Computed values

| Compound | Symmetry | Functional | Volume per atom [Å3/atom] |
|---|---|---|---|
| SnSc4C2Se | No. 187 | DFT (LDA) | 16.5 |
| IrCo2AgAl4 | R-3m | DFT-PBEsol | 13.0 |